Simulation summary

Compound & Space group & Theory & Result \\
\hline
Sr2BiSbO6 & P21/c & r2SCAN & elastic tensor component C46 7.9 GPa \\
HfZr₂In₃ & Cmmm & r2SCAN & elastic tensor component C44 84.5 GPa; elastic tensor component C55 84.8 GPa; elastic tensor component C66 60.9 GPa \\
epsilon-indium monoselenide & - & r²SCAN+rVV10 & elastic tensor component C11 70.7 GPa; elastic tensor component C12 24.7 GPa; elastic tensor component C13 12.6 GPa; elastic tensor component C33 32.2 GPa; elastic tensor component C44 9.9 GPa \\
Ca₂AgAu₃Ga₄ & P4̄m2 & r2SCAN & elastic tensor component C11 109 GPa; elastic tensor component C12 54.5 GPa; elastic tensor component C13 76.3 GPa; elastic tensor component C33 121 GPa; elastic tensor component C44 27.1 GPa; elastic tensor component C66 21.1 GPa \\
Ba₂Ag₃Ga & Imm2 & r2SCAN & elastic tensor component C44 14.2 GPa; elastic tensor component C55 8.8 GPa; elastic tensor component C66 13.0 GPa \\
BaMgB₂O₅ & C2 & r2SCAN & elastic tensor component C44 13.7 GPa; elastic tensor component C55 31.9 GPa; elastic tensor component C66 32.5 GPa; elastic tensor component C15 -22.3 GPa; elastic tensor component C25 3.1 GPa; elastic tensor component C35 1.9 GPa \\
Rb₂ZnSi₂O₆ & C222₁ & r2SCAN & elastic tensor component C11 63.1 GPa; elastic tensor component C12 37.3 GPa; elastic tensor component C13 41.3 GPa; elastic tensor component C22 113 GPa; elastic tensor component C23 36.5 GPa; elastic tensor component C33 156 GPa \\
BaEr2ZnO5 & Pnma & r2SCAN & elastic tensor component C44 60.5 GPa; elastic tensor component C55 97.9 GPa; elastic tensor component C66 44.2 GPa \\
Cr2Pt9Ga & P4/mmm & r2SCAN & elastic tensor component C11 330 GPa; elastic tensor component C12 193 GPa; elastic tensor component C13 192 GPa; elastic tensor component C33 330 GPa; elastic tensor component C44 96.1 GPa; elastic tensor component C66 101 GPa \\
Pr₃NbO₇ & Cmcm & r2SCAN & elastic tensor component C11 274 GPa; elastic tensor component C12 98.0 GPa; elastic tensor component C13 124 GPa; elastic tensor component C22 186 GPa; elastic tensor component C23 50.8 GPa; elastic tensor component C33 267 GPa \\
BaAg & Pnma & r2SCAN & elastic tensor component C44 14.2 GPa; elastic tensor component C55 11.6 GPa; elastic tensor component C66 12.2 GPa \\
double perovskite Sr₂HoSbO₆ & - & r2SCAN & elastic tensor component C44 81.2 GPa; elastic tensor component C55 73.8 GPa; elastic tensor component C66 93.0 GPa; elastic tensor component C15 -0.9 GPa; elastic tensor component C25 4.9 GPa; elastic tensor component C35 -5.9 GPa \\
C₁₀H₁₀CaO₈S₂ & P1̄ & r²SCAN+rVV10 & elastic tensor component C44 12.0 GPa; elastic tensor component C55 2.6 GPa; elastic tensor component C66 5.4 GPa; elastic tensor component C14 0.2 GPa; elastic tensor component C15 -0.5 GPa; elastic tensor component C16 -0.4 GPa \\
Mg₁₅Si & P6̄m2 & r2SCAN & elastic tensor component C11 67.2 GPa; elastic tensor component C12 35.8 GPa; elastic tensor component C13 23.9 GPa; elastic tensor component C33 78.4 GPa; elastic tensor component C44 17.2 GPa \\
Cs₂CaF₄ & I4/mmm & r2SCAN & elastic tensor component C11 78.5 GPa; elastic tensor component C12 18.7 GPa; elastic tensor component C13 20.4 GPa; elastic tensor component C33 65.1 GPa; elastic tensor component C44 9.6 GPa; elastic tensor component C66 17.9 GPa \\
YBi2TaO7 & Imma & r2SCAN & elastic tensor component C11 206 GPa; elastic tensor component C12 107 GPa; elastic tensor component C13 88.2 GPa; elastic tensor component C22 369 GPa; elastic tensor component C23 125 GPa; elastic tensor component C33 236 GPa \\
La₂Rh₄InSn₃ & P4̄m2 & r2SCAN & elastic tensor component C11 149 GPa; elastic tensor component C12 91.7 GPa; elastic tensor component C13 106 GPa; elastic tensor component C33 152 GPa; elastic tensor component C44 26.9 GPa; elastic tensor component C66 29.0 GPa \\
CsTiP₂O₇ & P2₁/c & r²SCAN+U & elastic tensor component C46 -1.0 GPa \\
Bi₇O₄(PO₄)₄ & P1̄ & r2SCAN & elastic tensor component C24 -12.3 GPa; elastic tensor component C25 5.8 GPa; elastic tensor component C26 -2.1 GPa; elastic tensor component C34 -6.4 GPa; elastic tensor component C35 2.0 GPa; elastic tensor component C36 2.1 GPa \\
K₄BaGe₃O₉ & C2 & r2SCAN & elastic tensor component C46 -0.9 GPa \\
Mn₃NiAl₄ & P4/mmm & r2SCAN & elastic tensor component C11 210 GPa; elastic tensor component C12 35.1 GPa; elastic tensor component C13 78.9 GPa; elastic tensor component C33 129 GPa; elastic tensor component C44 127 GPa; elastic tensor component C66 91.3 GPa \\
Ba2AgAu3 & Fmmm & r2SCAN & elastic tensor component C44 15.8 GPa; elastic tensor component C55 20.8 GPa; elastic tensor component C66 21.2 GPa \\
wurtz-kesterite Ag₂FeSiS₄ & - & r2SCAN & elastic tensor component C46 -1.1 GPa \\
YMgAg₄ & C2/m & r2SCAN & elastic tensor component C46 -11.4 GPa \\